First-principles data

formula & symmetry & case & method & result \\
\hline
tetragonal PtAu$_{2}$Zn & P4/mmm & In$_{Au}$, 1/16 substitution & DFT-r2SCAN & lattice parameter along the a axis 3.987 Å; unit-cell parameter c 4.017 Å; mean distance between the dopant and its 12 nearest neighbours 2.851 Å; volume change per atom 0.466 % \\
hexagonal Rh$_{3}$Pt & P6$_{3}$/mmc & - & DFT-r2SCAN & lattice parameter along the a axis 5.422 Å; unit-cell parameter c 4.451 Å; crystal density 14.77 g cm⁻³; ⟨d$_{NN}$⟩ 2.697 Å; min. internuclear distance 2.692 Å \\
triclinic In$_{4}$Ga$_{2}$P$_{3}$Sb$_{3}$ & P1 & - & DFT-r2SCAN & lattice parameter along the a axis 4.287 Å; unit cell dimension b 8.664 Å; unit-cell parameter c 9.620 Å \\
monoclinic Bi$_{3}$InSb$_{2}$Te$_{9}$ & Cm & - & r2SCAN+D3(BJ) & lattice parameter along the a axis 20.91 Å; unit cell dimension b 4.332 Å; unit-cell parameter c 14.34 Å; crystal density 7.021 g cm⁻³; ⟨d$_{NN}$⟩ 3.020 Å; lattice parameter β (conventional cell) 129.0 deg \\
orthorhombic IGZO & Cmcm & Si$_{Ga}$, 1/4 substitution & DFT-r2SCAN & lattice parameter along the a axis 5.823 Å; unit cell dimension b 8.953 Å; unit-cell parameter c 6.414 Å; mean distance between the dopant and its 4 nearest neighbours 1.659 Å; volume change per atom 0.287 % \\
Mg3MnN3 & Cmcm & P substituting for N (6-fold site), 1 in 12 & DFT-HSE06 & lattice parameter along the a axis 8.212 Å; unit cell dimension b 10.13 Å; unit-cell parameter c 4.300 Å; mean dopant–nearest-neighbour distance 2.139 Å; volume change per atom 10.71 % \\
tetragonal Ga$_{2}$Al & P4/mmm & - & DFT-r2SCAN & lattice parameter along the a axis 2.981 Å; unit-cell parameter c 6.049 Å \\
FeCoSi & P-62m & Rh substituting for Co, 1 in 9 & DFT-r2SCAN & lattice parameter along the a axis 5.969 Å; unit-cell parameter c 3.387 Å; mean distance between the dopant and its 4 nearest neighbours 2.325 Å; volume change per atom 1.834 % \\